DFT results

Task: estimate the r2SCAN + SOC result for Cs₆Bi₄O₉ (cesium bismuth oxide) (P1̄).
Answer: r2SCAN band gap with spin-orbit coupling 2.76 eV

Task: estimate the r2SCAN meta-GGA result for Rh₃PtB (rhodium platinum boride) (C2/m).
Answer: site-projected magnetic moment of Pt 0.47 Bohr magnetons and site-projected magnetic moment of B -0.04 Bohr magnetons

Task: estimate the r2SCAN meta-GGA result for the Zr-Rh-Cu compound Zr₄RhCu (Cmmm) (remark: metallic, and in good metals electrons carry most of the heat).
Answer: Pugh's ratio B/G 2.53, v_l 5.09 km/s, transverse speed of sound 2.59 km/s, v_m 2.90 km/s, characteristic Debye temperature Θ 322 K and minimal lattice thermal conductivity (k_min) 0.79 W/m-K

Q: What does r2SCAN+U give for Ag2MnF8 (C2/m)?
A: The Néel temperature T_N is 33 K, the magnetic transition temperature (MFA) is 75 K, the Curie–Weiss temperature is -27 K, the bandwidth of the spin-wave dispersion is 40 meV, the largest spin-wave velocity is 6.7 km/s and the minimum spin-wave velocity is 2.0 km/s.